DFT results

TiCuAl4 (#139) was studied in HSE06 (remark: doubtful: it includes the strain energy of another functional's geometry), where its formation energy equals 0.0 eV atom⁻¹.
Zr2VMo (Fm-3m) was studied in r²SCAN (remark: not the ground state; without LO-TO splitting), where its maximum zone-center phonon frequency (no LO-TO splitting) equals 220 cm⁻¹.
La2InGaO6 (#148) was studied in r2SCAN+D3(BJ), where its maximum zone-centre phonon frequency ω_max of the modelled cell equals 690.6 cm⁻¹.
CaGeCl4 (#12) was studied in r2SCAN+rVV10, where its lattice parameter along the a axis equals 13.46 Å, its unit-cell edge length b equals 3.975 Å, its unit-cell edge length c equals 6.904 Å, its mass density equals 2.662 g/cm3, its average nearest-neighbor distance ⟨d_NN⟩ equals 2.686 Å and its mean nearest-neighbour (NN) distance of germanium for a coordination number of 6 equals 2.686 Å.
CrNi5 (#65) was studied in HSE06 (remark: doubtful), where its formation energy equals 0.0 eV atom⁻¹.
FeB-type HfB (#62) was studied in PBEsol, where its θ_D^el equals 524.1 K.
Within LC-ωPBE, HfSn2O6 (#162) (ε_[0001] = +1.2%, uniaxial) is found to have a softest optical mode frequency at q = 0 (negative if unstable) of 110.9 cm⁻¹.
Within HSE06, YAgAl (P-62m) is found to have a theoretical energy band gap of 0.0 eV.
CoSn2 (#225) was studied in LAK, where its theoretical energy band gap equals 0.0 eV.
Ge2As2Te5 (#164) (-2.25% [11-20] uniaxial strain, lateral dimensions fixed) was studied in vdW-DF-cx, where its strain energy equals 4.624 meV/atom and its uniaxial stress (tension positive) equals -2.480 GPa.
Within PBEsol+DMFT, HfTaNbC3 (I4mm) is found to have a maximum dynamically screened moment of a d shell in the paramagnetic state of 0.000 μ_B, a largest instantaneous d-shell moment m_inst of 1.651 μ_B and a quasiparticle mass enhancement 1/Z of 1.026.
SrTe (#194) (ε_[11-20] = -2.4%, uniaxial) was studied in PET-MAD-S 1.6 (machine-learned potential), where its strain energy equals 3.041 meV/atom and its uniaxial stress (tension positive) equals -1.084 GPa.
Within PBEsol, BaMgAsH (#156) is found to have a softest optical mode frequency at q = 0 (negative if unstable) of 96.03 cm⁻¹, an average high-frequency dielectric constant of 8.713 and an orientationally averaged refractive index in the long-wavelength limit of 2.952.
Within LDA, Mg2AgInS4 (I-42m) (remark: doubtful) is found to have a harmonic mean of the directional hole effective masses of 0.494 m0.
Within r²SCAN, Pb2Hg3Te5 (#119) is found to have an effective mass of electrons of 0.39 m0.
Zr5Co (#123) was studied in PBEsol, where its compression modulus equals 112 GPa.